First-principles data

* Cr2Ni6Ir [Fmmm]: r²SCAN magnitude of the spin contribution to the chromium magnetic moment in the presence of SOC 2.44 μB, magnitude of the spin contribution to the nickel magnetic moment in the presence of SOC 0.30 μB, magnitude of the spin contribution to the iridium magnetic moment in the presence of SOC 0.40 μB
* ThCrB4 [Pbam]: r²SCAN magnitude of the spin contribution to the chromium magnetic moment in the presence of SOC 1.48 μB
* Cs2HgPuBr6 [Pmmn]: r2SCAN+U magnitude of the spin contribution to the plutonium magnetic moment in the presence of SOC 3.89 μB
* Sr3RhBi [C2/m]: r2SCAN+rVV10 magnitude of the spin contribution to the rhodium magnetic moment in the presence of SOC 0.23 μB
* BaCrPuN4 [P-1]: r²SCAN magnitude of the spin contribution to the plutonium magnetic moment in the presence of SOC 3.45 μB, net spin moment μ_S from a spin-orbit calculation 3.85 μB per formula unit
* CuC10N2H6I4Br2 [P-1]: r2SCAN+rVV10 magnitude of the spin contribution to the copper magnetic moment in the presence of SOC 0.53 μB, net spin moment μ_S from a spin-orbit calculation 0.99 μB per formula unit
* GdIrI6 [C2]: r2SCAN+rVV10 magnitude of the spin contribution to the gadolinium magnetic moment in the presence of SOC 6.97 μB, net spin moment μ_S from a spin-orbit calculation 6.98 μB per formula unit
* Cs2PtVS4 [Fddd]: r2SCAN+rVV10 magnitude of the spin contribution to the platinum magnetic moment in the presence of SOC 0.28 μB